Simulation summary

At the DFT (r2SCAN) level, tetragonal Pd₂Cu₂Sn (I4mm) shows a DOS within ~0.2 eV of EF of 0.364 states/eV per atom.
According to hybrid DFT (HSE06), rhombohedral IrPt₃Rh₄ (R3̄m) (P = 3 GPa) has a DOS within ~0.2 eV of EF of 1.127 states/eV per atom.
According to DFT-PBEsol, ScP (P63/mmc) has a DOS within ~0.2 eV of EF of 0.154 states/eV per atom.
According to LAK, trigonal Lu₃Zr₂N₄ (P3̄m1) (same cell size and shape as Y₃Zr₂N₄) has a DOS within ~0.2 eV of EF of 0.417 states/eV per atom.